Simulation summary

## RbNbO3 (space group R3m)
r²SCAN results
magnetic moment per atom: 0.00 μ_B/atom